{"formula": "orthorhombic Ag₂Cu₇(001) slab", "sg": "Immm", "case": "12.5 Å thick", "xc": "r2SCAN+D4", "work function [eV]": 4.21}
{"formula": "rhombohedral CuIrNi₂Sc₄", "sg": "R3̄m", "case": "Fe(Ni), dopant: Fe, 25%", "xc": "DFT-HSE06", "density of states within about 0.4 eV of the Fermi level [states/eV per atom]": 0.444}